DFT results

When monoclinic O6SbSrV (Cm) is calculated with AK13 (remark: doubtful), the average electron effective mass is 6.88 m₀. When tetragonal Cl4Cs2O2Os (I4/mmm) is calculated with SG4 (remark: doubtful), the average electron effective mass is 5.98 m₀. When HgZn3S3Se (R3m) is calculated with r2SCAN+SOC, the average electron effective mass is 0.14 m₀. When BaLaNO (Pca21) is calculated with r²SCAN, the average electron effective mass is 0.45 m₀. When triclinic HHgI (P1) is calculated with PBEsol+D3, the average electron effective mass is 0.36 m₀. We ran HISS on a nanosheet of monoclinic Cl3Co (C2/m) (2-layer-thick film) (remark: doubtful) and found that its average electron effective mass is 6.30 m₀. When hexagonal HLuTe (P-6m2) is calculated with PBEsol (remark: doubtful), the average electron effective mass is 0.28 m₀. We ran AM05 on cubic Al4LaLu3O12 (Im-3m) and found that its average electron effective mass is 0.47 m₀. We ran r2SCAN+D3(BJ) on a nanosheet of hexagonal Ga2SeTe (P63mc) (3-layer-thick film) (remark: doubtful) and found that its average electron effective mass is 0.16 m₀. When In2Al2SSe3 (Pm) is calculated with mTASK, the average electron effective mass is 0.43 m₀. When Ge2SnCl4F4 (C2/m) is calculated with vdW-DF-cx (remark: doubtful), the average electron effective mass is 0.91 m₀. We ran r2SCAN+D3(BJ) on Bi3Sb3S2Te7 (P1) and found that its average electron effective mass is 0.21 m₀. When monoclinic Hf2S3Se3Zr (Cm) is calculated with rev-vdW-DF2 (remark: doubtful), the average electron effective mass is 0.51 m₀. When SrCaO4 (C2/m) is calculated with HISS, the average electron effective mass is 0.65 m₀. When Rb4O8I3Cl (Imm2) is calculated with r²SCAN, the average electron effective mass is 0.54 m₀. We ran LDA on tetragonal RbSbSr (P4/nmm) and found that its average electron effective mass is 0.20 m₀. We ran SOGGA on Ti2Ni2AlBi (I-42d) and found that its average electron effective mass is 0.69 m₀. When Mg2Pb6Te5SSe2 (P1) is calculated with r²SCAN (remark: doubtful), the average electron effective mass is 0.24 m₀. We ran LDA on monoclinic PbS6SnSr4 (C2) (remark: doubtful) and found that its average electron effective mass is 0.45 m₀. When triclinic Mg2O3S2Zn3 (P1) is calculated with r²SCAN, the average electron effective mass is 0.25 m₀. When tetragonal Ac2BrILa4O8 (I4/mmm) is calculated with PBEsol, the average electron effective mass is 0.45 m₀. When rhombohedral AlCr3MnSe8Zn (R3m) is calculated with r²SCAN, the average electron effective mass is 0.45 m₀. When Pb2CdO2I2 (C2/m) is calculated with LDA (remark: doubtful), the average electron effective mass is 0.42 m₀. When tetragonal AgFRaS (P4/nmm) is calculated with r²SCAN, the average electron effective mass is 0.31 m₀. When monoclinic Ga2S2Te (Cc) is calculated with r²SCAN, the average electron effective mass is 0.30 m₀. We ran HSE12 on tetragonal F6MgRa2 (I4/mmm) and found that its average electron effective mass is 0.41 m₀. We ran PBEsol on rhombohedral NaRhSe2 (R-3m) and found that its average electron effective mass is 0.25 m₀. When Cs2KMoCl6 (Fm-3m) is calculated with LDA, the average electron effective mass is 1.92 m₀. We ran PBEsol+D3(BJ) on Rb2CaZn2Se2S2 (Cm) and found that its average electron effective mass is 0.24 m₀. When monoclinic Lu4O2S2Te3 (C2) is calculated with r²SCAN (remark: doubtful), the average electron effective mass is 0.24 m₀. When monoclinic CdCl6V2 (C2/m) is calculated with rVV10 (remark: not the ground state), the average electron effective mass is 0.54 m₀. When a nanosheet of monoclinic BiHO6Se2 (Cc) (2-layer-thick film) is calculated with HSEsol+SOC, the average electron effective mass is 1.54 m₀.